Computed values

crystal; space group; system; method; remark; result; experimental value
AgCu2BiF8; I422; neutral Ag self-interstitial (Ag_{i}), 24-atom cell; LDA; doubtful; "net μ_spin per cell 0.000 Bohr magnetons; maximum local spin moment 0.001 Bohr magnetons"; -
SrGd2Al2O7; I4/mmm; neutral Sr vacancy, 48-atom cell; HISS; doubtful; "theoretical widest gap in the density of states around EF 5.418 eV; theoretical energy gap between occupied and unoccupied states 0.238 eV; net μ_spin per cell 54 Bohr magnetons; maximum local spin moment 6.930 Bohr magnetons"; -
TiRuCoAl; F-43m; -; PBEsol; -; incompressibility 217 GPa; -
TiMn12; C2/m; neutral Mn vacancy defect (VMn) (12-fold site), 26-atom cell; HSE06; -; average DOS within approximately ±0.4 eV of the Fermi level 0.809 states/eV per atom; -
Na3LaAs2; C2/m; -; HSE06; -; theoretical band gap Eg 1.52 eV; -
ZrSe5; Cmcm; free-standing 2D crystal, 1 layer; rev-vdW-DF2; -; cleaving energy 0.25 J/m^2; -
Ba2Pd2Se3S; Pm; -; PBEsol; -; incompressibility 41 GPa; -
PdTeI2; P21/m; free-standing 2D crystal, 1 layer; TM; doubtful: it includes the strain energy of another functional's geometry; ΔEf -0.36 eV atom⁻¹; -
SrCaZnAs2(100) surface; Cmc21; 8.5 Å film; HSE06; -; CBM depth below vacuum 2.92 eV; -
Ti4GaS8(001) surface; F-43m; 4.9 Å film; r2SCAN; -; theoretical band gap Eg 0.00 eV; -
HfRhPtIn; -; (100)-cut slab, about 8 Å thick; mBEEF; -; average DOS within approximately ±0.2 eV of the Fermi level 0.604 states/eV per atom; -
cubic zinc nitride; -; -; r²SCAN+D3(BJ)-ATM; -; ΔEf -0.05 eV atom⁻¹; formation enthalpy = -22.2 kJ/mol (cubic D5_3 type, 298 K)
scheelite-type scandium vanadate; I41/a; Pb at the vanadium position (Pb_{V}), 1 in 4; PBEsol; -; "net μ_spin per cell 0.993 Bohr magnetons; maximum local spin moment 0.103 Bohr magnetons"; -
low cristobalite (silica); -; (001) slab, 12.3 Å film; PBEsol; -; CBM depth below vacuum 4.36 eV; SiO2 (phase not stated): electron affinity = 0.9 eV
Sc3P(010) surface; Pnma; 8.3 Å film; PBEsol; -; surface energy γ 1.58 J/m^2; -
CaBi2F8; -; (100)-cut slab, about 8 Å thick (on the ordered crystal's own axes), with H for the outermost F; PBEsol; -; "geometric thickness (center to center of the outermost atoms) 8.142 Å; distance from a substituent to the closest unsubstituted atom of the slab 1.909 Å"; -